We ran r2SCAN on InYLa<sub>2</sub> (space group P4/mmm, no. 123) and found that its In 5s orbital occupancy per atom is 1.2, its occupied In 5s band center relative to the Fermi level is -5.28 eV, its In 5p orbital occupancy per atom is 2.3 and its occupied In 5p band center relative to the Fermi level is -1.31 eV. We ran r2SCAN on CoIn2Sn (space group Cmcm) and found that its Co 3d orbital occupancy per atom is 8.0, its occupied Co 3d band center relative to the Fermi level is -1.69 eV, its In 5s orbital occupancy per atom is 1.2, its occupied In 5s band center relative to the Fermi level is -5.33 eV, its In 5p orbital occupancy per atom is 1.9 and its occupied In 5p band center relative to the Fermi level is -3.32 eV. We ran r2SCAN+U+rVV10 on MnCuCl<sub>5</sub> (space group C2/c, no. 15) and found that its Cu 3d orbital occupancy per atom is 9.3, its centroid of the occupied Cu 3d PDOS (E<sub>VBM</sub> = 0) is -4.03 eV, its Mn 3d orbital occupancy per atom is 5.1, its centroid of the occupied Mn 3d PDOS (E<sub>VBM</sub> = 0) is -4.14 eV, its Cl 3p orbital occupancy per atom is 5.5 and its centroid of the occupied Cl 3p PDOS (E<sub>VBM</sub> = 0) is -2.66 eV. When DyTiGe (space group P4/nmm) is calculated with r2SCAN, the Dy 5d orbital occupancy per atom is 2.1, the occupied Dy 5d band center relative to the Fermi level is -1.84 eV, the Ti 3d orbital occupancy per atom is 2.9, the occupied Ti 3d band center relative to the Fermi level is -1.32 eV, the Ge 4s orbital occupancy per atom is 1.3 and the occupied Ge 4s band center relative to the Fermi level is -8.60 eV. We ran r2SCAN on Mn6NiPdN2 (space group P4/mmm) and found that its Mn 3d orbital occupancy per atom is 5.5, its occupied Mn 3d band center relative to the Fermi level is -3.23 eV, its Ni 3d orbital occupancy per atom is 8.9, its occupied Ni 3d band center relative to the Fermi level is -1.62 eV, its Pd 4d orbital occupancy per atom is 9.4 and its occupied Pd 4d band center relative to the Fermi level is -3.21 eV. We ran r2SCAN+U on Mo<sub>2</sub>MgAg<sub>4</sub>Te<sub>8</sub>O<sub>24</sub> (space group P1, no. 1) and found that its Te 5p orbital occupancy per atom is 1.9, its centroid of the occupied Te 5p PDOS (E<sub>VBM</sub> = 0) is -5.15 eV, its O 2p orbital occupancy per atom is 5.0 and its centroid of the occupied O 2p PDOS (E<sub>VBM</sub> = 0) is -3.72 eV. When Sn<sub>2</sub>AuTi<sub>8</sub> (space group C2/m, no. 12) is calculated with r2SCAN, the Sn 5p orbital occupancy per atom is 3.3 and the occupied Sn 5p band center relative to the Fermi level is -3.02 eV. We ran r2SCAN on Al<sub>2</sub>GaZnBa (space group I4mm, no. 107) and found that its Ga 4p orbital occupancy per atom is 2.7, its occupied Ga 4p band center relative to the Fermi level is -2.51 eV, its Al 3p orbital occupancy per atom is 2.5 and its occupied Al 3p band center relative to the Fermi level is -2.91 eV. We ran r2SCAN on Ga<sub>2</sub>Co<sub>3</sub>Ti (space group P-3m1, no. 164) and found that its Ga 4p orbital occupancy per atom is 2.6 and its occupied Ga 4p band center relative to the Fermi level is -4.04 eV. We ran r2SCAN on defect-spinel aluminium sulphide and found that its Al 3p orbital occupancy per atom is 1.6, its S 3p orbital occupancy per atom is 4.7 and its centroid of the occupied S 3p PDOS (E<sub>VBM</sub> = 0) is -2.88 eV. We ran r2SCAN+rVV10 on Zr5P2Se4 (space group R-3m) and found that its Zr 4d orbital occupancy per atom is 3.1, its occupied Zr 4d band center relative to the Fermi level is -3.17 eV, its P 3p orbital occupancy per atom is 3.7, its occupied P 3p band center relative to the Fermi level is -4.22 eV, its Se 4p orbital occupancy per atom is 4.5 and its occupied Se 4p band center relative to the Fermi level is -3.91 eV. We ran r2SCAN on gadolinium orthogallate (space group R-3c, no. 167) and found that its Gd 5d orbital occupancy per atom is 1.2, its centroid of the occupied Gd 5d PDOS (E<sub>VBM</sub> = 0) is -2.36 eV, its Gd 4f orbital occupancy per atom is 7.1, its centroid of the occupied Gd 4f PDOS (E<sub>VBM</sub> = 0) is -2.56 eV, its Ga 4s orbital occupancy per atom is 0.5 and its centroid of the occupied Ga 4s PDOS (E<sub>VBM</sub> = 0) is -5.82 eV. We ran r2SCAN+U on Pu<sub>4</sub>Cl<sub>5</sub>F<sub>4</sub> (space group I4/m, no. 87) and found that its F 2p orbital occupancy per atom is 5.5 and its occupied F 2p band center relative to the Fermi level is -7.52 eV. When SrZnC (space group C2/m) is calculated with r2SCAN, the Zn 3d orbital occupancy per atom is 10, the occupied Zn 3d band center relative to the Fermi level is -7.37 eV, the C 2p orbital occupancy per atom is 3.3 and the occupied C 2p band center relative to the Fermi level is -4.29 eV. We ran r2SCAN on In<sub>3</sub>Au<sub>2</sub>Sr<sub>3</sub> (space group Cmcm, no. 63) and found that its Au 5d orbital occupancy per atom is 9.7, its occupied Au 5d band center relative to the Fermi level is -4.70 eV, its In 5s orbital occupancy per atom is 1.5, its occupied In 5s band center relative to the Fermi level is -5.36 eV, its In 5p orbital occupancy per atom is 2.7 and its occupied In 5p band center relative to the Fermi level is -1.87 eV. We ran r2SCAN on AlAuCa (space group P2<sub>1</sub>/m, no. 11) and found that its Au 5d orbital occupancy per atom is 9.7, its occupied Au 5d band center relative to the Fermi level is -5.28 eV, its Al 3p orbital occupancy per atom is 2.7 and its occupied Al 3p band center relative to the Fermi level is -2.78 eV. We ran r2SCAN on Al<sub>2</sub>Pt<sub>2</sub>Pd (space group P4/mbm, no. 127) and found that its Pd 4d orbital occupancy per atom is 9.4, its occupied Pd 4d band center relative to the Fermi level is -2.27 eV, its Pt 5d orbital occupancy per atom is 9.0, its occupied Pt 5d band center relative to the Fermi level is -4.12 eV, its Al 3p orbital occupancy per atom is 2.2 and its occupied Al 3p band center relative to the Fermi level is -4.41 eV. When V2WMn3 (space group P4/mmm) is calculated with r2SCAN, the V 3d orbital occupancy per atom is 3.9, the occupied V 3d band center relative to the Fermi level is -2.07 eV, the W 5d orbital occupancy per atom is 5.1, the occupied W 5d band center relative to the Fermi level is -2.79 eV, the Mn 3d orbital occupancy per atom is 5.8 and the occupied Mn 3d band center relative to the Fermi level is -2.47 eV. We ran r2SCAN on Sn<sub>6</sub>GaBa<sub>2</sub> (space group Fm-3m, no. 225) and found that its Ba 5p orbital occupancy per atom is 6.0, its occupied Ba 5p band center relative to the Fermi level is -14.00 eV, its Ga 4s orbital occupancy per atom is 1.5, its occupied Ga 4s band center relative to the Fermi level is -5.25 eV, its Ga 4p orbital occupancy per atom is 1.9 and its occupied Ga 4p band center relative to the Fermi level is -4.13 eV. When Al<sub>4</sub>Ga<sub>3</sub>Sr (space group P4/mmm, no. 123) is calculated with r2SCAN, the Ga 4s orbital occupancy per atom is 1.0, the occupied Ga 4s band center relative to the Fermi level is -7.33 eV, the Ga 4p orbital occupancy per atom is 2.6, the occupied Ga 4p band center relative to the Fermi level is -3.53 eV, the Al 3p orbital occupancy per atom is 2.0 and the occupied Al 3p band center relative to the Fermi level is -4.15 eV. When Ag3Sn2Si3P6 (space group I-43m) is calculated with r2SCAN, the Ag 4d orbital occupancy per atom is 9.8, the centroid of the occupied Ag 4d PDOS (E<sub>VBM</sub> = 0) is -5.17 eV, the Sn 5s orbital occupancy per atom is 1.6, the centroid of the occupied Sn 5s PDOS (E<sub>VBM</sub> = 0) is -7.18 eV, the Sn 5p orbital occupancy per atom is 2.3 and the centroid of the occupied Sn 5p PDOS (E<sub>VBM</sub> = 0) is -4.31 eV. When Mo<sub>2</sub>InLaO<sub>8</sub> (space group P-3m1, no. 164) is calculated with r2SCAN+U, the La 5d orbital occupancy per atom is 1.0, the centroid of the occupied La 5d PDOS (E<sub>VBM</sub> = 0) is -3.53 eV, the La 4f orbital occupancy per atom is 0.2, the centroid of the occupied La 4f PDOS (E<sub>VBM</sub> = 0) is -2.52 eV, the In 5s orbital occupancy per atom is 1.9 and the centroid of the occupied In 5s PDOS (E<sub>VBM</sub> = 0) is -1.00 eV. When Y2Ir4ZnSn3 (space group P-4m2) is calculated with r2SCAN, the Y 4d orbital occupancy per atom is 1.9, the occupied Y 4d band center relative to the Fermi level is -2.66 eV, the Ir 5d orbital occupancy per atom is 8.3, the occupied Ir 5d band center relative to the Fermi level is -2.60 eV, the Zn 3d orbital occupancy per atom is 10 and the occupied Zn 3d band center relative to the Fermi level is -7.24 eV. We ran r2SCAN on Ag<sub>2</sub>Mg<sub>4</sub>Ba (space group P4<sub>2</sub>/mnm, no. 136) and found that its Ba 5p orbital occupancy per atom is 6.0, its occupied Ba 5p band center relative to the Fermi level is -14.02 eV, its Ag 4d orbital occupancy per atom is 9.9 and its occupied Ag 4d band center relative to the Fermi level is -5.22 eV.